According to PBEsol, Hf2IrRhMn2Ga2 [P-4m2] has a net magnetization of 0.2 Bohr magnetons per atom.